Calculated properties

BiGaSn2 (01-12) (No. 160); r²SCAN+rVV10; surface energy: 0.6 J/m²
Ba3Au4Sn4 (Immm), (112) surface; r2SCAN; surface energy: 0.6 J/m²
Al2Co3Fe (10-13) (No. 164); r2SCAN; surface energy: 2.5 J/m²
Au2Ca (112) (No. 74); r2SCAN; surface energy: 0.8 J/m²
BaAs2 (Pc), (010) surface; r²SCAN+rVV10; surface energy: 0.7 J/m²
Cu2La2Sn (201) (No. 127); r2SCAN; surface energy: 0.8 J/m²
brannerite-type MgO6V2 (111); r2SCAN; surface energy: 0.7 J/m²
OsSSb (010) (No. 14); r²SCAN+rVV10; surface energy: 1.5 J/m²
BaSrMn2O6 (P63/mmc), (10-11) surface; r²SCAN+U; surface energy: 1.2 J/m²
BiCrTeO6 (P-31c), (10-13) surface; r2SCAN; surface energy: 1.0 J/m²
chalcopyrite P2SnZn (110); r2SCAN; surface energy: 0.8 J/m²
BeBiHf (101) (No. 129); r²SCAN+rVV10 (remark: perhaps lowered by a distortion); surface energy: 0.3 J/m²